Simulation summary

bare W(211) surface, recoil ejection of W from the surface, outermost W atom (8 W–W bonds to the surface) given a recoil energy of 10.59 eV along the outward normal, 0.98 nm² cell, 0 K, single trajectory; r2SCAN molecular dynamics; local magnetic moment in the atomic spheres of the W at 16.35 fs: 0.40 Bohr magnetons; local magnetic moment in the atomic spheres of the W at 35.12 fs: 1.98 Bohr magnetons; local magnetic moment in the atomic spheres of the W at 53.43 fs: 3.16 Bohr magnetons; local magnetic moment in the atomic spheres of the W at 79.5 fs: 3.82 Bohr magnetons; local magnetic moment in the atomic spheres of the W at 111.63 fs: 4.18 Bohr magnetons; local magnetic moment in the atomic spheres of the W at 147.63 fs: 4.35 Bohr magnetons